DFT results

crystal  space group  functional  states at the Fermi level [per eV per atom]
ZrTaC2  P4/mmm, tetragonal  r2SCAN  0.27
TaS4At  P-1, triclinic  r2SCAN+rVV10  0.034
Bi3S4  C2/m, monoclinic  r2SCAN+rVV10  0.29
Li2PdBr5  Cmcm, orthorhombic  r2SCAN+rVV10  0.079
MgAg2Zn2Ga2  C2/m, monoclinic  r2SCAN  0.26
hexagonal Mn3Ga  -  r2SCAN  0.59
C14 Laves phase NbCo2  -  r2SCAN  1.17
Yb5Si3O12S  P63/m, hexagonal  r2SCAN  0.91